Computed values

r2SCAN run on AlCu (C2/m), vacancy-F pair (V_Cu–F_i), V_Cu on the 2a site, β = 125° setting (remark: not checked against measurements; a lower pair with a displaced host atom isn't counted) finished: formation energy relative to that of F's most stable site (extreme Cu-rich limit, where a native defect costs no energy) = 0.10 eV, formation energy relative to that of F's most stable site (extreme Al-rich limit, where a native defect costs no energy) = 0.10 eV, formation energy relative to that of F's most stable site (chemical potentials midway between their two extremes) = 0.10 eV